{"formula": "Ru2FeGa", "sg": "#123", "xc": "r2SCAN", "largest spin magnetic moment in an atom-centered sphere [Bohr magnetons]": 3.02}
{"formula": "NiCu", "sg": "P-6m2", "xc": "r2SCAN", "largest spin magnetic moment in an atom-centered sphere [Bohr magnetons]": 0.44}
{"formula": "K2CuFeCl6", "sg": "#225", "xc": "r2SCAN+U", "largest spin magnetic moment in an atom-centered sphere [Bohr magnetons]": 3.90}
{"formula": "CuMoO4", "sg": "#2", "xc": "r2SCAN+U", "largest spin magnetic moment in an atom-centered sphere [Bohr magnetons]": 0.70}